Simulation summary

formula  case  functional  remark  result
Si(110), with one H on each top Si atom  etch step H2O2(g) → H2O (near the surface, with no covalent bond to it) + O (on the site's own Si and its neighbour Si), with the surface's Si-Si (the named bond) parted (the first reaction of H2O2 near the Si-Si chain bond of (*Si)(*SiH)Si(OH)2; once the site has reacted with 1 H2O), 1.25 nm² cell  HSE06-D3(BJ)//r²SCAN+rVV10  its k-points omit Γ, so the gap may be too wide  theoretical electronic band gap of the thin slab prior to the step, with surface states included 2.48 eV; pre-reaction highest occupied energy level of the slab with respect to vacuum -5.43 eV; energy of the lowest unoccupied state of the initial slab, referenced to vacuum -2.95 eV; theoretical transition-state bandgap of the thin slab with surface states 2.03 eV; theoretical thin-slab energy gap with the products still on the surface, taking surface states into account 2.49 eV
amorphous SiO2 with 4.1 OH per nm²  etch step (*O)2SiF2 + ClF3(g) → (*O)SiF3 + *OClF2 (ClF3 breaking the Si-O back bond; once the site has reacted with 1 HF), at the Si that starts bonded to F at 1.57, F at 1.58, O at 1.60 and O at 1.61 Å, whose 1.61 Å bond breaks, 1.45 nm² cell  HSE06-D3(BJ)//r²SCAN+rVV10  one patch of a glass that a learned potential made; one site of one small amorphous model; the surface is metastable, as it has a lower form  theoretical electronic band gap of the thin slab prior to the step, with surface states included 7.42 eV; pre-reaction highest occupied energy level of the slab with respect to vacuum -8.96 eV; energy of the lowest unoccupied state of the initial slab, referenced to vacuum -1.54 eV; theoretical transition-state bandgap of the thin slab with surface states 3.68 eV; theoretical thin-slab energy gap with the products still on the surface, taking surface states into account 5.18 eV
bare anatase TiO2(101)  reaction Sn(NMe2)4 → Sn(NMe2)3* + NMe2* (dissociative adsorption), 1.16 nm² cell  HSE06-D3(BJ)//r²SCAN+rVV10  crowded by its periodic images  theoretical transition-state bandgap of the thin slab with surface states included 2.04 eV
(0001) face of beta-Si3N4 carrying 6.0 NH2 and 6.0 NH groups per square nanometer  etch step (*N)2(*NH)Hf(NH2) + HF(g) → (*N)2(*NH)HfF + NH3(g) (HF replacing NH2; Hf in place of the reacting Si atom; the site also has a dative bond to *NH), A_cell = 1.50 nm²  r²SCAN+rVV10  -  theoretical electronic band gap of the thin slab prior to the step, with surface states included 3.64 eV; theoretical thin-slab band gap including surface states after the reaction step and removal of any gaseous product 3.84 eV
(-111) surface of monoclinic ZrO2, hydroxylated with 2.3 terminal and 2.3 bridging OH plus 2.3 H2O per nm²  reaction O-H* + Si2Cl6 → O-Si(SiCl3)Cl2* + HCl (first ligand exchange; SiCl3 = trichlorosilyl), A_cell = 1.33 nm²  HSE06-D3(BJ)//r²SCAN+rVV10  other bonds change too  theoretical thin-slab band gap including surface states after the reaction and removal of any gaseous product 5.55 eV; ε_HOMO of the product slab relative to the vacuum level after removal of any volatile product -7.58 eV; slab LUMO energy relative to vacuum after the reaction step (any gaseous product removed) -2.03 eV
hydroxylated monoclinic HfO2(-111), with 2.3 terminal OH and 2.3 bridging OH per nm²  reaction O-H* + AlMeCl2 → O-AlCl2* + CH4 (first ligand exchange), A_cell = 1.31 nm²  HSE06-D3(BJ)//r²SCAN+rVV10  -  theoretical thin-slab band gap with surface states for the starting surface 5.93 eV; vacuum-aligned highest occupied eigenvalue of the initial slab -7.75 eV; E_LUMO of the slab vs. vacuum (before the step) -1.82 eV; theoretical transition-state bandgap of the thin slab with surface states included 5.29 eV; theoretical thin-slab band gap including surface states after the reaction and removal of any gaseous product 5.97 eV; ε_HOMO of the product slab relative to the vacuum level after removal of any volatile product -8.03 eV
Si0.5Ge0.5(100)-(2×1), with one Cl on each dimer atom  etch step (*GeCl)(*Si)2SiCl + HCl(g) → (*GeCl)(*Si)SiCl2 + *SiH (HCl breaking the Si-Si back bond), at the Si that starts bonded to Cl at 2.05, Si at 2.34, Si at 2.36 and Ge at 2.47 Å, whose 2.36 Å bond breaks, 1.22 nm² cell  r²SCAN+rVV10  its k-points omit Γ, so the gap may be too wide; one random arrangement of the alloy  theoretical electronic band gap of the thin slab prior to the step, with surface states included 1.48 eV; theoretical transition-state bandgap of the thin slab with surface states 1.51 eV; theoretical thin-slab energy gap with the products still on the surface, taking surface states into account 1.63 eV
diamond(111) with H covering the rest of the surface  reaction SiH3* → SiH2* + H* (decomposition of an adsorbed fragment; the group's H moves to a surface C atom that is two bonds from its site) at two neighbouring top atoms (C-SiH3 and bare C), A_cell = 0.88 nm²  HSE06-D3(BJ)//r²SCAN+rVV10  its k-points omit Γ, so the gap may be too wide  theoretical thin-slab band gap with surface states for the starting surface 2.97 eV; vacuum-aligned highest occupied eigenvalue of the initial slab -4.69 eV; E_LUMO of the slab vs. vacuum (before the step) -1.72 eV; theoretical transition-state bandgap of the thin slab with surface states included 2.11 eV; theoretical E_LUMO − E_HOMO of the thin slab with the products on the surface (surface states counted) 2.32 eV